Simulation summary

Formula; Space group; Method; Remark; ΔH_f [eV atom⁻¹]
PtPd2In; P4/mmm; rSCAN; doubtful: it includes the strain energy of another functional's geometry; -0.47
CaZrP; P4/nmm; OFR2; -; -1.01
trigonal Cd₃Zn₃S₅Te; P3m1; SevenNet-0 (machine-learned potential); -; -0.63
orthorhombic PbSn₃Se₂S₂; Cmmm; PBEsol; -; -0.47
tetragonal Bi₃O₄Br; P4/mmm; SevenNet-0 (machine-learned potential); -; -1.27
rhombohedral LaBi₄AgS₈; R3m; PBEsol; -; -0.63
rhombohedral Sn₄S₆SeTe; R3m; r2SCAN; -; -0.44
HgGa4Sb4Te; R3m; r2SCAN+SOC; doubtful: it includes the strain energy of another functional's geometry; -0.22
rhombohedral Mg₂In₂O₅; R3m; LDA; -; -2.15
rhombohedral K₃TeO₃F₃; R3; r2SCAN; -; -2.15
trigonal Ta₄VCN₄; P3m1; HSE06; doubtful: it includes the strain energy of another functional's geometry; -1.10
orthorhombic TaW₂MoN₄; Amm2; HSE06; -; -0.41
Ca2PbI6; C2/m; MS1; doubtful: it includes the strain energy of another functional's geometry; -1.45
cubic MgAuGa; F4̄3m; HSE06; -; -0.39
hexagonal ZrWN₂; P6̄m2; HSE06; doubtful: it includes the strain energy of another functional's geometry; -0.74
tetragonal lanthanum orthoantimonate; I4₁/a; r2SCAN+D3(BJ); -; -2.57